First-principles data

formula & system & method & remark & length of the shortest nitrogen–carbon bond [angstrom] & length of the longest nitrogen–carbon bond [angstrom] & N–Hf bond length [angstrom] & vertical position with respect to the top non-H surface atom prior to adsorption [angstrom] \\
\hline
am-SiO2 with a surface OH concentration of 4.1 per nm² & N atom (in C12H33HfN4; bonded to 2 C and Hf; one of 3 alike) of reacted Hf(NEtMe)4 (turned into C12H33HfN4 (with H from the slab, on O)), coverage 0.69 per nm² & r²SCAN+rVV10 & one small patch, and a learned potential made the glass; the surface is metastable, as it has a lower form; other products may be lower & 1.44 & 1.46 & 2.04 & 1.6 \\